Calculated properties

## MgCd(SeO3)2 (P2_1/c)
DFT (r2SCAN) results
density: 5.21 g/cm³
energy above competing phases: 21 meV/atom
cohesive energy: 3.93 eV/atom

## LiScS2 (R-3m)
DFT (r2SCAN) results
shear modulus: 39.5 GPa
Young's modulus: 97 GPa